Simulation summary

With r2SCAN+rVV10 on rescaled r2SCAN geometries, we obtain for C trapped at a vacancy of N in Ta4N3 [I4/mmm] (the lowest of the inequivalent N sites) (remark: not checked against measurements) a log10 of the vacancies per host atom needed to trap half of the C (100 °C) of -9.1, a log10 of the vacancies per host atom needed to trap half of the C (400 °C) of -5.4 and a log10 of the vacancies per host atom needed to trap half of the C (800 °C) of -3.6.

With RPBE//rev-vdW-DF2, we obtain for dissociation of adsorbed Si2H6 into 2 SiH3* on Si-terminated tetragonal MoSi2(112) precovered with 16.9 F atoms nm⁻² (A = 1.24 nm²) (remark: the surface itself rearranges; the layer rearranges into a higher form than its reference, and a lower one may exist; the layer has a lower arrangement that the search missed; may include a further rebuilding of the surface; only an estimate, as no saddle converged) a reverse activation barrier from the separately adsorbed products of 2.17 eV.

With r2SCAN+rVV10, we obtain for the band of the symmetric Mo-O stretch of OH bonded to Mo (mixed with the motion of the slab's own bonds; one mode per cell) at the reacting site after the step O-MoCl3(OH)* + H2O → O-MoCl2(OH)2* + HCl (earlier: MoCl5 binds at O-H and loses Cl as HCl, then H2O replaces the grafted group's Cl with OH, releasing HCl) on Q³ α-cristobalite SiO2(101) surface (4.9 SiOH nm⁻²) (simulation cell of 1.6 nm²) (remark: the product may have lower forms) a mean length of the stretching bonds of 1.868 Å and a Cartesian force constant between the bond's two atoms (along the bond) of 21.3 eV/Å².

With LAK on r2SCAN geometries, we obtain for an O atom (neighbours Ga at 1.83 Å (which has 4 O), Ga at 1.85 Å (5 O), Ga at 1.98 Å (4 O); 2.53 Å from the defect) at interstitial H (charge -1; as H on metal; nearest metals Ga at 1.6 Å, Ga at 2.5 Å, Zn at 2.6 Å, Ga at 2.9 Å and Ga at 3.1 Å) in amorphous gallium zinc oxide with an atomic Ga:Zn ratio of 2:1 (remark: such values missed their lab check; a learned potential made the glass; usually not the lowest form at this charge) a quadrupole coupling C_Q of ¹⁷O of 5.73 MHz and a field-gradient asymmetry η of 0.55.

Calculations on the reaction NH3 → NH2* + H* (dissociative adsorption) on Cu(100) clean surface (surface supercell of 1.01 nm²) with r2SCAN+rVV10 yield a H-N distance at the transition state (a bond that the reaction breaks) of 1.53 Å and a lower bound on the transition state's imaginary frequency of 1197 cm-1.

With r2SCAN+rVV10, we obtain for 3-atom manganese cluster on the (111) surface of silicon, each top Si atom capped by one H (most stable isomer identified, with any surface reaction) (remark: it reacts with the surface, and a lower structure may well be missing; its magnetic state differs between methods) a shortest Mn-Mn distance within the cluster of 2.51 Å, a shortest distance to a surface H atom of 1.76 Å, a net Hirshfeld spin moment on the cluster of 12.4 μB and an adhesion energy against the free cluster frozen in this shape (positive if bound) of 4.25 eV.

With r²SCAN, we obtain for diffusion of the pair of substitutional Sn and a vacancy on Al sites in bulk θ-CuAl2 (remark: not checked against measurements) a migration barrier of 0.80 eV.

Calculations on W on Ni sites at the coincidence-matched interface of N-terminated wurtzite AlN(000-1) with NiAl(110) (solute replacing the most compressed Ni atom, one per 0.93 nm², 8:11 surface-cell coincidence, 12.4° rotation, strain on AlN 3.7% and -2.7%) with r²SCAN (remark: not checked against measurements; an idealized interface, with no sites tried inside the AlN) yield a segregation energy from a substitutional site in bulk NiAl (negative if bound) of 0.00 eV.